[DFT-r2SCAN] amorphous In-Ga-Zn oxide (In:Ga:Zn = 5:1:6), In atom (bonded to 5 O at 2.04 to 2.24 Å), defect-free, quenched sample 3 (remark: such values missed their lab check, which had only other elements; a learned potential made the glass): ¹¹⁵In NQCC (C_Q) = -145 MHz, η (EFG) = 0.76
[optB88-vdW//rev-vdW-DF2] CH2CHCHCH2(ads) on Mo(110), in-plane cell area 1.12 nm² (remark: a forced packing, past saturation): ΔE_ads per adsorbate (mean, 4.5 nm^-2, negative = exothermic) = -1.57 eV
[DD-PBE0 on HSE06 geometries] zircon-type HfSiO4, Hf vacancy (V_Hf), charge -1, spin 1/2, about C1 symmetry, nucleus: Hf with 8 O at 1.97 to 2.36 Å, 2.36 Å from the atom with the most spin (remark: this charge is never the stable one): spin-up minus spin-down electron count in the atom's Voronoi cell = -0.008 electrons
[DD-r2SCAN] wurtzite AlN (P63mc), Si on N's site, in its lowest form at each charge (remark: not checked against measurements): lowest eigenvalue of the elastic dipole tensor in charge state +1, with the Fermi level at the VBM (positive for lattice expansion) = 17.5 eV, intermediate principal value of the elastic dipole tensor (positive = expansive) for charge state +1, Fermi level at the VBM = 23.5 eV, largest eigenvalue of the defect force-dipole tensor at charge +1, with the Fermi level at the valence band edge (positive when the defect expands the lattice) = 25.8 eV
[transition-state theory on HSE06-D3(BJ)//r2SCAN+rVV10] a-HfO2 slab with 6.7 surface OH per nm², reaction [C2F3O2]* + Hf(NMe2)4 → NMe2* + [C2F3O2]Hf(NMe2)3* (Hf(NMe2)4 = tetrakis(dimethylamido)hafnium) at a full inhibitor layer of CF3COOH (bound by CF3COOH + OH* → C2O2F3* + H2O; 4.2 per nm²), less one molecule per cell,, lateral cell area 1.19 nm², under 10 Pa of gas (remark: not checked against measurements; from a constrained structure, not a true saddle; one patch of a glass that a learned potential made; the constraint may raise the top; with estimated vibrations): log10 of the first-order rate constant for reaction of the adsorbed species, in s⁻¹, at 250 °C = 0.3
[LAK on r2SCAN geometries] amorphous In-Ga-Zn oxide (In:Ga:Zn = 3:2:1), In atom (neighbours O at 2.16, 2.18, 2.19 and 2.25 Å; H at 1.78 Å; nearest metal Ga at 2.93 Å; 1.78 Å from the defect) at an O vacancy holding two H (charge 0; as two H on metals; the missing O was bonded to 2 In and 1 Zn; nearest metals In at 2.0 Å, Zn at 2.3 Å, In at 2.4 Å, Ga at 2.8 Å and Ga at 3.4 Å) (remark: such values missed their lab check, which had only other elements; a learned potential made the glass): ¹¹⁵In NQCC (C_Q) = -280 MHz, η (EFG) = 0.39
[r2SCAN+rVV10] rock salt GaN with Nd on 4.17% of the cation sites, stress-free, one quasi-random Ga46Nd2N48 cell: cell volume per cation = 19.39 Å³
[DFT-r2SCAN] diamond cubic Si (Fd-3m, cubic), F-Se pair (F_i–Se_Si), charge 0, C1 but nearly Cs symmetry, local vibrational mode: the only one, mainly a stretch of Si-F (remark: a nearby empty level may soften the modes too much): Δω_harm (²⁸Si→³⁰Si, one Si at 1.62 Å from defect F) = -10.1 cm^-1
[r2SCAN with semicore states] a-In–Ga–Zn–O with cation ratio In:Ga:Zn = 2:2:1, In atom (bonded to 6 O at 2.10 to 2.41 Å), quenched structure 8, no defects (remark: such values missed their lab check, which had only other elements; a learned potential made the glass; the sign means little, as η is near 1): ¹¹⁵In NQCC (C_Q) = 154 MHz
[r2SCAN+rVV10 + harmonic transition-state theory on rescaled rev-vdW-DF2 geometries and vibrations] inward migration of N at the C54-TiSi2(111) surface with Si termination, axes a < b < c, 1.5 N atoms/nm², from its most stable site on the surface to that up to 2.15 Å deep (remark: not checked against measurements; the clean surface is partly reconstructed): log₁₀[k(200 °C)/s⁻¹] = -1.3, log₁₀[k(300 °C)/s⁻¹] = 1.2, log₁₀[k(400 °C)/s⁻¹] = 3.0
[LAK on r2SCAN geometries] a-In–Ga–Zn–O with cation ratio In:Ga:Zn = 2:1:3, Ga atom (bonded to 4 O; 3.77 Å from the defect) at interstitial H (charge -1; as H on metal; nearest metals Zn at 1.7 Å, In at 2.0 Å, Zn at 3.0 Å, In at 3.0 Å and Zn at 3.5 Å) (remark: such values missed their lab check; a learned potential made the glass; usually not the lowest form at this charge): ⁷¹Ga QCC (C_Q) = -9.4 MHz
[LAK on r2SCAN geometries] a-InGaZnO4 (cooling rate 270 K/ps), O atom (bonded to 2 In and 1 Zn at 1.90 to 2.10 Å), quenched structure 5, no defects (remark: such values missed their lab check; a learned potential made the glass; the sign means little, as η is near 1): ¹⁷O quadrupolar coupling constant C_Q = 5.24 MHz
[PBEsol ΔSCF on r2SCAN+rVV10 geometries] SiO2(101) (α-cristobalite, single SiOH: 4.9 nm⁻²), Zr atom (in C9H17N2O3Zr; bonded to 2 N and 5 C, and to O of the surface) of the adsorbed product of the step O-Zr(C5H5)(NMe2)2* + O3 → O-Zr(C5H5)(NMe2)(NMeCH2-OOOH)* (earlier: ZrCp(NMe2)3 binds at O-H and loses NMe2 as HNMe2), adsorbed at a surface density of 0.61 × 10¹⁴ per cm² (remark: its lab check passed, but had no case like this; its calibration, in a metal, may not carry over; the product may have lower forms; less sure for a transition metal in a compound): Zr 3d5/2 binding energy (referenced to the vacuum level of the adsorbate-free surface, calibrated to one measured line) = 186.50 eV
[HSE06-D3(BJ)//r2SCAN+rVV10 with a ωB97M-V cluster correction] H-terminated Si0.5Ge0.5(001)-(2×1) apart from the reaction site, pseudomorphically strained to Si (−2.0%), reaction SiH2Cl2(g) → SiH2Cl* + Cl* (dissociative adsorption) at the two atoms of one dimer (bare Ge and bare Ge), A = 2.36 nm² per surface cell (remark: not checked against measurements; one random arrangement of the alloy): ΔE_ads before reaction (negative if bound) = -0.58 eV, E_rxn (product vs. separated reactants) = -1.68 eV
[DFT (LDA)] wurtzite GaN alloyed with Sc at 25% of the cation sites, (0001) film, -1% epitaxial strain, one Ga36Sc12N48 SQS supercell, single-domain state (remark: the same calculation in r2SCAN+rVV10 missed its lab check): effective piezoelectric coefficient d33,f of a clamped film along the film normal = 4.39 pm/V
[DLPNO-CCSD(T)/CBS//B3LYP-D4 plus ωB97M-V/SMD solvation] Si-Si bond cleavage in Si(OH)3-SiH3 (a cluster model of silicon) by HF2⁻ in aqueous solution, with 3 extra explicit water molecules and 1 M etchant, via an associative route (remark: this method missed its lab check; the change with temperature is unreliable): base-10 logarithm of the per-bond Eyring rate in s⁻¹ at 80 °C and an etchant concentration of 1 mol L⁻¹ = 3.0
[transition-state theory on PBE0-D3(BJ)] the gas-phase reaction HfCp2Me2 + HF → HfCpMe2F + CpH (remark: not checked against measurements; the barrier from the reactants' complex may be much higher): base-10 logarithm of the per-molecule reaction rate in s⁻¹ at 200 °C and p(co-reactant) = 100 Pa = -3.3, base-10 logarithm of the per-molecule reaction rate in s⁻¹ at 300 °C and p(co-reactant) = 100 Pa = -2.2, base-10 logarithm of the per-molecule reaction rate in s⁻¹ at 400 °C and p(co-reactant) = 100 Pa = -1.4
[LAK on r2SCAN geometries] amorphous In-Ga-Zn oxide (In:Ga:Zn = 1:1:2), Zn atom (bonded to 4 O; 3.01 Å from the defect) at an O vacancy holding one H (charge -1; as H on metal; the missing O was bonded to 2 Ga and 1 Zn; nearest metals Ga at 1.6 Å, Zn at 2.0 Å, In at 3.0 Å, Zn at 3.2 Å and Zn at 3.4 Å) (remark: such values missed their lab check; a learned potential made the glass; it may ionize in a larger cell; metals trap two of the electrons, and in HSE06 such forms are almost never as stable as charge +1; includes a lasting rearrangement of the glass): C_Q(⁶⁷Zn) = 32.6 MHz
[RPBE ΔSCF on r2SCAN+rVV10 geometries] bare NiSi(010), in the setting Pnma, whose b is the shortest axis, Cl atom (bonded to Si of the surface; Cl-surface Si 2.12 Å) of reacted GeCl4 (split into Cl3Ge (on Ni and Si) and Cl (on Si)), coverage 0.89 per nm² (remark: its lab check passed, but had no case like this; the thin slab distorts; the surface is metastable, as it has a lower form; other products may be lower): Cl 2p3/2 core-level binding energy relative to EF (calibrated against one experimental peak) = 198.64 eV
[ωB97M-V/C-PCM//B3LYP-D4 with no outer waters and a literature proton hydration energy] the aqueous equilibrium [MoF(H2O)5]²⁺ ⇌ [MoF(OH)(H2O)4]⁺ + H⁺ (remark: the same calculation in ωB97M-V/SMD missed its lab check): acid ionization constant (pK_a) at 25 °C = -3.4
[DFT-r2SCAN] Cu(111)/Si-terminated 3C-SiC(111) coincidence interface containing H, lowest-energy interstitial site, 1 solute per 0.72 nm², 13:9 surface-cell coincidence, twist 13.9°, SiC strain -1.4% and -1.4% (remark: not checked against measurements; an idealized interface, with no sites tried inside the SiC): solute trapping energy relative to an interstitial site in bulk Cu, negative if trapped = -0.15 eV
[ωB97M-V without VV10//ωB97X-D3(BJ)] gaseous Mn(CO)5, name: pentacarbonylmanganese (remark: not checked against measurements): mean static electronic polarisability = 16.1 Å³
[HSE06 on r2SCAN+rVV10 geometries] wurtzite Al0.67Sc0.33N alloyed with B at 16.7% of the cation sites, (0001)-oriented film at +2% biaxial strain, single Al24Sc16B8N48 special quasirandom structure, lowest unconstrained polarization-switching path found for 48 formula units (remark: not checked against measurements): ferroelectric switching barrier = 61.7 meV per formula unit
[ωB97M-V/C-PCM//B3LYP-D4] cleavage of the Ge–Si bond by aqueous F⁻ in the GeH(GeH3)2-SiH3 cluster model of SiGe, 1 M etchant, +3 explicit H2O, direct reaction, no adduct formed (remark: this method missed its lab check; the change with temperature is unreliable; ωB97M-V's barriers for Ge and SiGe are far above those from measured etch rates): base-10 logarithm of the per-bond Eyring rate in s⁻¹ at 80 °C and an etchant concentration of 1 mol L⁻¹ = -15.2
[DFT-PBEsol] N at the Rh Σ3 (111)[1-10] symmetric tilt GB (fcc), one impurity atom per 0.75 nm² (remark: only its sign in r2SCAN was checked against measurements): Δ(2γ_int) per solute atom in the Rice-Wang model, solute at its most stable site on either fracture surface (negative = embrittling) = -2.21 eV
[scalar-relativistic PBE0] an isolated pair of neutral P and Hg atoms, lowest electronic state found, relative to the separate atoms (remark: not checked against measurements): pair interaction energy at an interatomic distance of 0.6 Å = 965.7 eV, pair interaction energy at an interatomic distance of 0.7 Å = 579.1 eV, pair interaction energy at an interatomic distance of 0.8 Å = 356.0 eV, pair interaction energy at an interatomic distance of 0.9 Å = 220.3 eV, pair interaction energy at an interatomic distance of 1 Å = 137.5 eV, pair interaction energy at an interatomic distance of 1.1 Å = 87.35 eV
[DFT (LDA)] SrTiO3 in the perovskite structure with 1 H_i and 1 Ti-site Y per 8 f.u., stress-free P1 cell, most stable ordering found, pseudocubic frame with a ≤ b ≤ c (remark: the same calculation in r2SCAN+rVV10 missed its lab check; the cell is polar, so this may be a frozen ferroelectric's response; omits the quantum motion that keeps real SrTiO3 non-polar): a-axis soft-mode frequency = 199 cm^-1, soft-mode wavenumber along b = 133 cm^-1, frequency of the soft mode polarized along c = 52 cm^-1, soft-mode share of the a-axis lattice permittivity = 0.12, proportion of the ionic dielectric response along b arising from the soft phonon = 0.13, relative weight of the soft mode in the phonon part of the permittivity (E ∥ c) = 0.17
[r2SCAN+rVV10//rev-vdW-DF2] H-transfer step from adsorbed CH3CHCH2 to the Cu(111) surface, CH3CHCH2* → CH3CCH2* + H* (remark: the same calculation in rev-vdW-DF2 missed its lab check): reaction barrier measured from the adsorbed reactant = 1.42 eV, ETS relative to the gas-phase reactant = 0.76 eV
[TASK on r2SCAN geometries] ZnO (P63mc) with Sb on 2.08% of the Zn sites (8.8×10²⁰ cm⁻³), periodic array of neutral dopants, at the undoped r2SCAN lattice, site symmetry 3m, no spin-orbit coupling (remark: not checked against measurements; another form is close in energy, and other methods may prefer it): band velocity at the Fermi surface normalized to the undoped band's (corrected for the dopant array's band folding) = 0.89, unfolded spectral weight at the Fermi wave vector kF = 84 %, relative Sb weight in the band's Fermi-surface states = 4.6 %, fraction of the band on the replaced host atom prior to doping, at the Fermi surface = 1.0 %
[binary-encounter-Bethe (BEB) theory on Hartree-Fock orbitals with an ωB97M-V threshold] gaseous WF5(OSiMe3), name: pentafluoro(trimethylsiloxo)tungsten (remark: not checked against measurements; Hartree-Fock's electronic state may differ from DFT's): peak electron-impact total ionization cross section (TICS) = 19.3 Å², position of the maximum in the electron ionisation cross-section = 96 eV
[HISS] an O vacancy in amorphous In-Ga-Zn oxide (In:Ga:Zn = 4:2:3), 168-atom sample no. 3, Fermi level at the conduction band minimum, against ½O2 (remark: a learned potential made the glass; not checked against measurements): ΔEf of the most stable configuration among the sites, q = 0 = 2.66 eV
[r2SCAN with HSE06 band edges] periclase (MgO), Zn atom occupying a Mg lattice site (Zn_Mg), chemical potentials referenced to the elemental phases (remark: not checked against measurements): defect formation energy at mid-gap = 2.84 eV, favored charge state for the Fermi level at the gap center = 0.00 e